Computed values

1. Ba3Ti2MnO9 (P-3m1), neutral O vacancy (next to 2 Ti), 45-atom cell: DFT (PBEsol) cell spin magnetic moment 9 μ_B, maximum local spin moment 3.178 μ_B